First-principles data

formula	symmetry	system	theory	remark	result
tetragonal Ba-Au-Ni-Sn compound BaAuNiSn2	P4/nmm, #129	-	r2SCAN+rVV10	-	energy of formation -0.5 eV/atom
hexagonal Ni-In compound Ni3In(10-10)	P63/mmc, #194	9.1 Å slab	r2SCAN	doubtful: it includes the strain energy of another functional's geometry	surface energy 1.4 J/m2
MnGaB	Cmmm	(110) surface, 8.3 Å film	r2SCAN	-	surface energy 1.7 J/m2
NaCuTiF6	P312	-	PBEsol	-	onset of strong absorption (10 per μm) 0.929 eV; reflectance at 589 nm 1.247 %; refractive index at 589 nm 1.251; extinction coefficient at 589 nm 0.000; refractive index at 193 nm 1.317
NbS2Br2	-	substitutional Te impurity at the Br site in a sheet, 1 in every 12 substituted	sX-LDA	-	calculated gap between filled and empty levels 1.083 eV; net spin moment of the cell 1 μB; largest spin moment on one atom 0.641 μB
tetragonal Ta-Co-Al compound TaCo2Al5(100)	I4/mmm, #139	7.8 Å slab	r2SCAN+rVV10	-	density of states within about 0.2 eV of the Fermi level 0.736 states/eV per atom
Ca2Pd6As3	P31m	Cd substituting for Ca, 1 in 6	MACE-MPA-0 (machine-learned potential)	-	substitution energy 2.6 eV
tetragonal Mg-Ni-Ag compound Mg2NiAg	P4/mmm, #123	-	SG4	-	density of states within about 0.4 eV of the Fermi level 0.415 states/eV per atom
monoclinic beryllium zinc selenide Be2ZnSe3(010)	Cc, #9	5.6 Å slab	LDA	-	ionization energy 6.1 eV
orthorhombic indium nickel oxide InNiO3	Pnma, #62	-	PET-OMat-S (machine-learned potential)	-	volume 11 Å³/atom
tetragonal Pt-Au-Zn compound PtAu2Zn	P4mm, #99	-	HSE06	-	energy of formation -0.3 eV/atom
tetragonal zirconium sulfide ZrS	P4/nmm, #129	-	AM05	-	density of states within about 0.4 eV of the Fermi level 0.629 states/eV per atom
orthorhombic InAl3P3As	Pmm2, #25	-	optB88-vdW	-	calculated widest gap near the Fermi level 1.454 eV; calculated gap between filled and empty levels 1.454 eV
monoclinic Pt-Pd-Ag compound PtPd3Ag2(100)	P21/m, #11	7.9 Å slab	r2SCAN	-	work function 5.1 eV
tetragonal Ga2Al3N4P	I-4m2, #119	substitutional As impurity at the N site (next to 4 Al), 1 in every 20 substituted	SevenNet-l3i5 (machine-learned potential)	-	substitution energy 4.6 eV
Ta2NbWC2	P3m1	neutral Nb-on-W antisite, 24-atom cell, from the pure elements	PET-OMat-S (machine-learned potential)	-	defect formation energy -0.7 eV
cubic Mg-Pd-Cu compound MgPd2Cu(110)	Fm-3m, #225	10.7 Å slab	HSE06	-	calculated band gap 0.0 eV
antiperovskite Sc3InN	-	substitutional Sr impurity at the In site, 1 in every 8 substituted	PBEsol	-	density of states within about 0.4 eV of the Fermi level 0.697 states/eV per atom
tetragonal calcium iron cobalt carbide CaFeCoC2(100)	I-4m2, #119	10.2 Å slab	r2SCAN	-	calculated band gap 0.0 eV
cubic ytterbium rhodium antimonide Yb4Rh7Sb6	Im-3m, #229	substitutional Pb impurity at the Sb site, 1 in every 24 substituted	MACE-MPA-0 (machine-learned potential)	-	substitution energy 1.1 eV
cubic Cu-Al compound Cu7Al	Fm-3m, #225	substitutional Ga impurity at the Al site, 1 in every 4 substituted	HSE06	-	density of states within about 0.4 eV of the Fermi level 0.217 states/eV per atom
Gd2Pd2In	P4/mbm	(100) surface, 3.8 Å film	HSE06	-	calculated band gap 0.0 eV
LaAgSi	Cmcm	-	HSE06	-	calculated band gap 0.0 eV
monoclinic calcium tin oxide CaSn4O9	C2, #5	-	HSE06	-	density 5.190 g/cm³; mean distance to the nearest neighbour 1.990 Å; lattice constant a 7.741 Å; lattice constant b 11.50 Å; lattice constant c 5.345 Å; β of the conventional cell 117.6 °
tetragonal Nb-Pt compound Nb2Pt(101)	I4/mcm, #140	12.0 Å slab	PBEsol	doubtful: this method may have relaxed the cell to another structure than the given one	density of states within about 0.2 eV of the Fermi level 1.146 states/eV per atom
monoclinic MgMnBi2S4Br2(100)	C2/m, #12	12.5 Å slab	r2SCAN	not the ground state	net moment 0.5 μB/atom
hexagonal ordered Mg0.5Zn0.5O	P-6m2, #187	-	r2SCAN	-	volume 11 Å³/atom
Sr2Rh3Sn	R-3m	-	rev-vdW-DF2	-	density of states within about 0.4 eV of the Fermi level 0.736 states/eV per atom
CuCo3Ni2S8	R3m	Mn substituting for Ni (4-fold site), 1 in 4	r2SCAN	doubtful	density of states within about 0.4 eV of the Fermi level 0.344 states/eV per atom; spin polarisation near the Fermi level 24.16 %; net spin moment of the cell 3.068 μB; largest spin moment on one atom 3.889 μB
hexagonal vanadium molybdenum chromium nitride VMo2CrN4(11-20)	P-6m2, #187	6.9 Å slab	HSE06	-	density of states within about 0.2 eV of the Fermi level 0.352 states/eV per atom
orthorhombic Pt-Pd compound Pt3Pd13	Amm2, #38	neutral He interstitial defect, supercell size: 32 atoms	MS-B86bl	-	density of states within about 0.4 eV of the Fermi level 1.548 states/eV per atom
GaAl6P4As3	R3m	neutral Al-on-As antisite (site 1 of 3), 42-atom cell	HSE06	-	calculated widest gap near the Fermi level 0.396 eV; calculated gap between filled and empty levels 0.000 eV